Computed values

crystal, space group, system, functional, remark, result
Be-doped GaAs (10^19.35 cm⁻³) grown at 600 °C with an anion share of 0.7, -, -, r2SCAN, -, log10 of the free hole concentration p in cm⁻³ 19.35; acceptor ionization energy E_A 0.0202 eV; log10 of the compensating charge concentration in cm⁻³ 13.05; supersaturation Δμ -0.385 eV
"MoS2: monolayer MoS2 with 3 O added, structure 8b0dd1", -, -, r2SCAN, -, energy relative to the initial configuration -1.25 eV
BaIr3B2, P6/mmm, (10-10) surface, PBE, -, work function Φ 2.62 eV
double perovskite Sr2ScTaO6, "P21/c, monoclinic", -, r2SCAN, -, ρ 6.30 g/cm3; energy relative to competing phases -76 meV per atom; atomisation energy per atom 6.76 eV per atom
HfOS, "P213, cubic", (111) face, r2SCAN, -, surface formation energy 0.90 J/m^2
CuAlSiTe4, I-4, -, DD-r2SCANH with spin-orbit coupling, -, calculated band gap 0.99 eV
ThIrSi, "I41md, tetragonal", (112) face, RPBE, -, N adsorption energy (RPBE) -1.47 eV
Li2BaCaH6, "P4/mmm, tetragonal", -, PBEsol, -, volume 10.7 Å3/atom
SrSiN2, "P21/c, monoclinic", -, r2SCAN, -, total magnetic moment per atom 0.00 μB/atom
PbCd2Br6, "R-3m, rhombohedral", (01-15) face, r2SCAN+rVV10, perhaps lowered by a distortion, surface formation energy 0.25 J/m^2
KLaBe4N4, "P4/nbm, tetragonal", "gap: HSE06, wavelength: 589, thickness: 500", "an independent-particle absorption spectrum (r2SCAN, shifted to HSE06's gap)", -, calculated energy of the absorption threshold above the fundamental gap 0.77 eV; optical constant n at 589 nm 2.18; 589 nm birefringence 0.011
Ba2Ir, "Fm-3m, cubic", (331) face, PBE, -, work function Φ 2.25 eV